Simulation summary

We ran HSE06 on Pd2In3 (P-3m1) (-2.4% uniaxial strain along [0001]) and found that its V/N is 19.8 Å3/atom.
When Ca3BiBrCl2 (P4/mmm) is calculated with rVV10, the formation energy per atom is -1.89 eV atom⁻¹.
We ran PBEsol on Ti3AuN2 (P6_3/mmc) and found that its V/N is 11.8 Å3/atom.
When LuZnAsO (R-3m) is calculated with BLYP, the V/N is 17.9 Å3/atom.
We ran MACE-MPA-0 (machine-learned potential) on Ca3BeN2O (P4/mmm) and found that its formation energy per atom is -1.58 eV atom⁻¹.
We ran r2SCAN on AgZn3InSe5 (P1) and found that its bulk modulus K is 59 GPa.
We ran PBEsol on BeZn2Se3 (P3m1) and found that its formation energy per atom is -0.68 eV atom⁻¹.
We ran LDA on CaMgTl2Br3Cl3 (P1) (remark: doubtful: it includes the strain energy of another functional's geometry) and found that its formation energy per atom is -1.72 eV atom⁻¹.
We ran PBEsol on AgLiHgSiS4 (I-4) and found that its computed electronic band gap is 1.12 eV.
When Sn3As2S6 (P-3) is calculated with HSE06, the formation energy per atom is -0.24 eV atom⁻¹.
We ran PBEsol on Na2AcScSe4 (P2/m) and found that its transverse sound velocity v_t of the polycrystalline aggregate is 2.139 km/s and its θ_D from the mean sound velocity is 238.0 K.
When K2Li4BiAs (Pmm2) is calculated with rVV10, the bulk modulus K is 18 GPa.
When TlSiP (R3m) (on the lattice of AlSiP) is calculated with r2SCAN, the ⟨d_NN⟩ is 2.303 Å and the mean Tl-site bond distance (CN = 4) is 2.430 Å.
We ran PBEsol on InAl3B2Sb6 (P3m1) and found that its bulk modulus K is 57 GPa.
We ran mBEEF on MgCu2Cd (Fm-3m) and found that its formation energy per atom is -0.09 eV atom⁻¹.
When AlB3N4 (P-43m) (-1.5% uniaxial strain along [110], other dimensions held) is calculated with r2SCAN, the strain energy per atom is 3.726 meV per atom and the tension-positive uniaxial stress is -10.87 GPa.
When InZrCu4 (F-43m) is calculated with WC, the lowest optical-branch frequency at the BZ center (negative for an imaginary mode) is 108.0 cm-1.
We ran r2SCAN on RhPt3Zn4 (P4/mmm) and found that its formation energy per atom is -0.59 eV atom⁻¹.
When ZrAl3-type Pd3In is calculated with optB88-vdW, the V/N is 16.4 Å3/atom.
When GeSi5C6 (Pmm2) is calculated with PBEsol, the Hill-averaged shear modulus G_H is 180.5 GPa, the Young's modulus (Voigt–Reuss–Hill average) is 423.1 GPa, the isotropic Poisson ratio (VRH) is 0.172, the Vickers hardness (empirical model) is 27.25 GPa and the longitudinal sound speed in the polycrystalline material is 11.06 km/s.
We ran HSE06 on Ti2MnVPt4 (Cmmm) and found that its lowest optical-branch frequency at the BZ center (negative for an imaginary mode) is 86.54 cm-1.
We ran vdW-DF on ZrSnSSe3 (P3m1) (at 2 GPa) and found that its lowest optical-branch frequency at the BZ center (negative for an imaginary mode) is 17.36 cm-1.
When Ba2AuSb (P4/mmm) (on the lattice of Sr2AuSb) is calculated with PBEsol, the ⟨d_NN⟩ is 3.362 Å and the mean Ba-site bond distance (CN = 8) is 3.362 Å.
We ran PBEsol+SOC on Cu6InGa (P-6m2) and found that its N(E) within ~0.2 eV of E_F is 0.311 states/eV per atom.